DFT results

We ran PBEsol on polar orthorhombic (Pca21) HfO2 with Lu on 6.25% of the cation sites and compensating vacancies on 1.56% of the O sites (ε = 0% (biaxial), (111) film, Hf30Lu2O63 SQS supercell, uniform P reversal along the tetragonal-mediated path) (remark: not checked against measurements) and found that its polarization switching barrier is 63.6 meV per formula unit, its energy difference between the reversed and initial states at fixed dopant positions is 10.4 meV per formula unit and its spontaneous polarization P_s (half the switched charge along c) is 50.1 μC cm⁻².

We ran LDA on polar orthorhombic (Pca21) HfO2 with Mg on 6.25% of the cation sites and compensating vacancies on 3.12% of the O sites ((111) film at 0% biaxial strain, one quasi-random Hf30Mg2O62 cell, uniform polarization reversal with oxygen crossing the cation planes, through Pbcm) (remark: not checked against measurements) and found that its polarization switching barrier is 169.7 meV per formula unit, its energy difference between the reversed and initial states at fixed dopant positions is 19.0 meV per formula unit and its spontaneous polarization P_s (half the switched charge along c) is 69.1 μC cm⁻².

We ran r²SCAN+rVV10 on polar orthorhombic (Pca21) HfO2 with La on 3.12% of the cation sites and H on 1.56% of the anion sites (zero stress, single Hf31LaO63H SQS, homogeneous polarization switching via Pbcm, O ions crossing the cation planes) (remark: not checked against measurements) and found that its polarization switching barrier is 164.2 meV per formula unit, its energy difference between the reversed and initial states at fixed dopant positions is -0.1 meV per formula unit and its spontaneous polarization P_s (half the switched charge along c) is 67.3 μC cm⁻².

We ran r²SCAN+rVV10 on polar orthorhombic (Pca21) ZrO2 with N on 3.12% of the anion sites and compensating vacancies on 1.56% of the O sites ((111) film at 0% biaxial strain, Zr32O61N2 cell, uniform polarization reversal with the polar and spacer layers swapping roles) (remark: not checked against measurements) and found that its polarization switching barrier is 50.3 meV per formula unit, its energy difference between the reversed and initial states at fixed dopant positions is 33.0 meV per formula unit, its spontaneous polarization P_s (half the switched charge along c) is 50.8 μC cm⁻² and its out-of-plane component of the spontaneous polarization (P_s) is 29.6 μC cm⁻².

We ran HSE06 on r²SCAN+rVV10 geometries on polar orthorhombic (Pca21) HfO2 with La on 6.25% of the cation sites and compensating vacancies on 1.56% of the O sites (ε = -3% (biaxial), (001) film, Hf30La2O63 SQS supercell, uniform P reversal along the tetragonal-mediated path) (remark: not checked against measurements; the tetragonal structure is distorted) and found that its polarization switching barrier is 73.3 meV per formula unit.

We ran r²SCAN on Pca2₁ HfO2 with Y on 6.25% and Ta on 6.25% of the cation sites (film orientation (001), biaxial strain -2%, one Hf28Y2Ta2O64 SQS, switching path: uniform, polar ↔ spacer layer swap) (remark: not checked against measurements) and found that its polarization switching barrier is 75.7 meV per formula unit, its energy difference between the reversed and initial states at fixed dopant positions is -1.9 meV per formula unit and its spontaneous polarization P_s (half the switched charge along c) is 58.1 μC cm⁻².

When wurtzite GaN alloyed with In at 16.7% of the cation sites ((0001) thin film, in-plane biaxial strain +2%, one Ga40In8N48 quasirandom supercell, homogeneous ferroelectric switching along the path through the planar h-BN-like configuration) is calculated with HSE06 on r²SCAN+rVV10 geometries (remark: not checked against measurements), the polarization switching barrier is 463.5 meV per formula unit.

When Pca2₁ ZrO2 with Al on 3.12% and V on 3.12% of the cation sites (0 GPa, one Zr30AlVO64 quasirandom supercell, lowest of the unconstrained ferroelectric switching paths found, 32 formula units) is calculated with PBEsol (remark: not checked against measurements), the polarization switching barrier is 11.2 meV per formula unit.

When zirconium-doped wurtzite Zn0.67Mg0.33O (2.08% of the cation sites) with 2.08% compensating cation vacancies (fully relaxed, one Zn30Mg16ZrO48 SQS, uniform switching through the layered hexagonal (P6_3/mmc) structure) is calculated with r²SCAN (remark: not checked against measurements), the polarization switching barrier is 33.2 meV per formula unit, the energy difference between the reversed and initial states at fixed dopant positions is 1.7 meV per formula unit and the spontaneous polarization P_s (half the switched charge along c) is 71.9 μC cm⁻².

When polar orthorhombic (Pca21) ZrO2 with Zn on 3.12% of the cation sites and compensating vacancies on 1.56% of the O sites ((001) film, equibiaxial strain -2%, one SQS realization (Zr31ZnO63), lowest unconstrained path found for polarization switching in 32 f.u.) is calculated with r²SCAN (remark: not checked against measurements; the path passes a structure below both polar states), the polarization switching barrier is 26.2 meV per formula unit.

We ran HSE06 on r²SCAN+rVV10 geometries on Pca2₁ Hf0.5Zr0.5O2 with La on 6.25% and W on 3.12% of the cation sites (0 GPa, one Zr15Hf14La2WO64 quasirandom supercell, lowest of the unconstrained ferroelectric switching paths found, 32 formula units) (remark: not checked against measurements) and found that its polarization switching barrier is 16.8 meV per formula unit.

When wurtzite-type GaN with calcium substituted on 8.33% and hafnium on 8.33% of the cation sites ((0001) thin film, in-plane biaxial strain -2%, one Ga40Ca4Hf4N48 quasirandom supercell, homogeneous ferroelectric switching along the path through the planar h-BN-like configuration) is calculated with LDA (remark: not checked against measurements), the polarization switching barrier is 540.5 meV per formula unit, the energy difference between the reversed and initial states at fixed dopant positions is 13.6 meV per formula unit and the spontaneous polarization P_s (half the switched charge along c) is 135.0 μC cm⁻².